Crystal  Symmetry  Case  Functional  Remark  Result
bare Ru(0001)  -  band of the bend of CH bonded to two C and Ru (the 6th highest in wavenumber of 6 such; 2 modes per cell) at the reacting site before the step C5H5* + H* → CpH (earlier: CpH dissociates at a bond to H), 1.0 nm² cell  rev-vdW-DF2  not checked against measurements  infrared intensity (per cell, field normal to the surface) 13 km/mol
hexagonal lanthanum oxide  -  Si atom occupying a La lattice site, net spin moment: 1 μB for charge 0, 0 μB for charge -1, metastable defect configuration for charge 0  HISS  one charge is never the lowest (negative U); such values missed their lab check  vertical emission energy if radiative (electron capture at charge 0) 0.20 eV; vertical photoionization energy (electron release from charge -1) 3.10 eV
β-Si3N4(0001) with 6.0 NH2/nm² and 6.0 NH/nm²  -  band of the antisymmetric N-H stretch of weakly hydrogen-bonded NH2 bonded to Si (3 modes per cell) at the reacting site before the step N-H* + RuCp2 → N-Ru(C5H5)* + CpH, cell covering 1.5 square nanometres  rev-vdW-DF2  -  mean length of the stretching bonds 1.021 Å
the aqueous oxidation of the Si-Si bond of SiF3-SiH(SiH3)2 (a cluster model of silicon) by HO2⁻  -  3 further explicit waters, etchant at 1 mol/L, multistep oxidation  PBE0-D3(BJ)/SMD//B3LYP-D4  this method missed its lab check  Gibbs energy of the reactant complex relative to the separated reactants (25 °C) 18.9 kJ/mol; Gibbs energy of the intermediate relative to the separated reactants (adduct, 25 °C) -53.8 kJ/mol; Gibbs energy of the second transition state relative to the separated reactants (Si-O forms, Si-Si breaks, O-O breaks and H transfer, 25 °C) -27.8 kJ/mol; Gibbs energy of the product complex relative to the separated reactants (25 °C) -557.2 kJ/mol
(V_O + F) near the interface of monolayer MoS2 with an overlying amorphous Al2O3 film  -  depth in a-Al2O3 = 1.5 Å, relative to interface 1  HSE06+D3(BJ)  one site in one model; not checked against measurements  binding energy (positive if bound) relative to a free F atom (charge +1 before and after) 7.51 eV
CO2 on the bare Ta-terminated θ-TaN(0001) surface  -  molecularly adsorbed at 1.12 per nm²  r2SCAN+rVV10  the surface is metastable, as it has a lower form; at best metastable, as a reacted form is lower in r2SCAN+rVV10  shortest bond from adsorbate C to surface Ta 2.19 Å; shortest bond from adsorbate O to surface Ta 2.02 Å; largest change in C-O bond length on adsorption 0.177 Å
monoclinic hafnium oxide  -  Ba atom occupying a Hf lattice site neighboring a C atom occupying an O lattice site, charge +1, spin 1/2, on the O site with 3 Hf at a mean 2.08 Å, about C1 symmetry, nucleus: O with 1 C at 1.40 Å and 3 Hf at 2.23 to 2.40 Å, 1.4 Å from the atom with the most spin  r2SCAN on HSE06 geometries  this charge is never the stable one  quadrupole coupling eQVzz/h of ¹⁷O -6.72 MHz; net spin on the atom (in its Voronoi cell) 0.097 electrons
the aqueous cleavage of the Ge-O bond of GeH2(GeH3)-OH (a cluster model of germanium) by OH⁻  -  3 further explicit waters, etchant at 1 mol/L, associative path  ωB97M-V/SMD//B3LYP-D4  this method missed its lab check  Gibbs energy barrier at 25 °C (largest rise from the reactants or any minimum reached first) 41.0 kJ/mol; log10 of the Eyring rate per bond in s⁻¹ (25 °C, 1 mol/L of etchant) 5.6; log10 of the second-order Eyring rate constant per bond in L mol⁻¹ s⁻¹ (25 °C, dilute limit) 5.6
α-alumina  No. 167  C atom occupying an Al lattice site neighboring a Mg atom occupying an Al lattice site, charge -1, spin 1/2, about C1 symmetry, nucleus: C with 3 O at 1.37 to 1.41 Å, part of the defect and with the most spin  r2SCAN on HSE06 geometries  in a test radical the isotropic part was over 25% off the all-electron value  isotropic ¹³C hyperfine coupling a 586 MHz; axial ¹³C hyperfine coupling b (A∥ = a + 2b) 85.2 MHz
bare Ge(100) p(2×2) surface with tilted dimers  -  Ta atom (in C8H24N4Ta; bonded to 4 N, and to Ge of the surface) of reacted Ta(NMe2)5 (split into C8H24N4Ta (on Ge) and C2H6N (on Ge)), surface concentration Γ = 0.78 nm⁻²  r2SCAN on r2SCAN+rVV10 geometries  other products may be lower  Bader charge of Ta (ground state) 2.35 e
single P adatom on bare CoSi2(111), ending in a Si-Co-Si trilayer  -  -  r2SCAN+rVV10  -  distance to the nearest Si atom (at its lowest site) 2.18 Å; height above the clean surface's outermost atom (at its lowest site) 1.06 Å; Bader charge (at its lowest site) -0.66 e; magnitude of its Hirshfeld spin moment (at its lowest site) 0.00 μB
a-In–Ga–Zn–O with cation ratio In:Ga:Zn = 2:1:1  -  O atom (neighbours Ga at 1.93 Å (which has 4 O), Zn at 1.95 Å (4 O), In at 2.14 Å (6 O); 2.53 Å from the defect) at an O vacancy holding one H (charge -1; as H on metal; the missing O was bonded to 1 In, 1 Ga and 1 Zn; nearest metals Zn at 1.5 Å, Ga at 1.8 Å, In at 2.0 Å, Ga at 2.7 Å and Zn at 3.5 Å)  LAK ΔSCF on r2SCAN geometries  not checked against measurements; a learned potential made the glass; the structure isn't a minimum in HSE06; it may ionize in a larger cell; metals trap two of the electrons, and in HSE06 such forms are almost never as stable as charge +1; without the cell's charged background, about 0.2 eV higher per unit of positive charge  core-level O 1s binding-energy shift (relative to its element's mean in the defect-free film) -0.66 eV
N_O-H complex near the a-Al2O3/a-InGa3Zn2O8 interface  -  depth in a-InGa3Zn2O8 = 6.3 Å, relative to interface 1  TASK  one site in one model; a metastable level in HSE06; the same calculation in HSE06 missed its lab check  transition level above valence band of amorphous InGa3Zn2O8 (+1/0) 1.01 eV
near-interface V_O, amorphous SiO2 on 1L MoS2  -  8.0 Å into the amorphous SiO2 from interface 1, total charge +1, reaction: Si-H-Si → Si-Si + H on a nearby anion  HSE06+D3(BJ) + transition-state theory with a kT/h prefactor  one path at one site in one model; may include a change elsewhere in the stack; not checked against measurements  log10 of the zero-point-corrected forward rate per second (at 125 °C) -16.8; log10 of the zero-point-corrected forward rate per second (at 400 °C) -4.4
monoclinic zirconia  -  Ga atom occupying a Zr lattice site neighboring an O-site vacancy, charge +2, spin 1/2, on the O site with 3 Zr at a mean 2.09 Å, about C1 symmetry, nucleus: O with 1 Ga at 1.97 Å and 2 Zr at 2.18 to 2.68 Å, with the most spin  r2SCAN on HSE06 geometries  -  quadrupole coupling eQVzz/h of ¹⁷O -11.2 MHz; net spin on the atom (in its Voronoi cell) 0.768 electrons
reaction CoCp(CO)2(g) + 1/2 CH3OH(g) → Co(s) + CpH(g) + 1/2 HCHO(g) + 2 CO(g)  -  -  RPBE//rev-vdW-DF2  this method missed its lab check, putting depositions too far uphill  electronic reaction energy 2.02 eV; reaction free energy with each gas at 1 bar (200 °C) 0.44 eV; reaction free energy with each gas at 1 bar (300 °C) 0.15 eV; reaction free energy with each gas at 1 bar (400 °C) -0.14 eV